Computed values

With SevenNet-l3i5 (machine-learned potential), we obtain for In8P5As3 (Pm) (remark: without LO-TO splitting) a maximum zone-center phonon frequency (no LO-TO splitting) of 321 cm-1.
Calculations on Ta2NbVO10 (Pmm2) with PBEsol yield a heat of formation of -2.61 eV atom⁻¹.
Calculations on Y3In5N8 (Cmm2) with PET-OMAD-S (machine-learned potential) yield an atomic volume of 13.2 Å3/atom.
Calculations on TaW3C2 (P63/mmc) with PBEsol yield a heat of formation of 0.12 eV atom⁻¹.